Calculated properties

crystal  system  theory  remark  log10 of the net rate per site in s⁻¹, ignoring competing reactions (150 °C)  log10 of the net rate per site in s⁻¹, ignoring competing reactions (250 °C)  log10 of the net rate per site in s⁻¹, ignoring competing reactions (350 °C)  log10 of the net rate per site in s⁻¹, ignoring competing reactions (450 °C)
Cl-covered α-cristobalite SiO2(101) (Cl coverage 4.9 nm⁻²)  reaction Ru(tmm)(CO)3 → Ru(tmm)(CO)2* + CO (Ru(tmm)(CO)3 = tricarbonyl(trimethylenemethane)ruthenium), 10 Pa gas pressure, 1.63 nm² cell  transition-state theory on HSE06-D3(BJ)//r2SCAN+rVV10  r2SCAN+rVV10 missed its lab check on sticking probabilities  -15.6  -12.4  -10.2  -8.6